| compound | space group | case | measured | theory | electron affinity [eV] |
|---|---|---|---|---|---|
| AlGaInAs3 | Imm2, no. 44 | (100) surface, film thickness 4.2 Å | - | HSE06 hybrid DFT | 3.5 |
| PbCdSSe | P3m1 | (11-20) surface, 4.1 Å film | - | r2SCAN meta-GGA | 4.3 |
| Ba3ZnP2S | P4/mmm | (110) surface, 16.5 Å film | - | GGA-PBE | 2.9 |
| GeSe2 | I-42d, no. 122 | (110) surface, film thickness 10.7 Å | - | DFT-LDA | 4.9 |
| 3C-SiC | - | (110) surface, H-capped slab of thickness 6.2 Å | - | r2SCAN meta-GGA | 2.5 |
| ordered Zr0.5Ti0.5O2 | I-4m2, no. 119 | (100) surface, film thickness 7.8 Å | - | GGA-PBEsol | 3.9 |
| zinc-blende CdO | - | (110) surface, film thickness 14.2 Å | - | GGA-PBE | 5.4 |
| InKTe2 | I4/mcm, no. 140 | (101) surface, film thickness 8.5 Å | - | HSE06@PBE | 3.2 |
| ZnO | - | (10-10) surface, film thickness 8.5 Å | electron affinity = 4.6 eV (single crystal, (10-10) face, sputtered and annealed, extrapolated to time zero after annealing, ARUPS) | PBE+D3 | 4.8 |
| BiSb3Se3Te3 | Cm | sheet, 1 layer | - | r2SCAN+D4 | 4.7 |
| ordered GaP0.25As0.25Sb0.5 | Cm, no. 8 | (010) surface, film thickness 8.3 Å | - | rSCAN | 4.1 |
| AgCu3O2 | R-3m | (0001) surface, 12.3 Å film | - | PBEsol+U+D3 | 4.6 |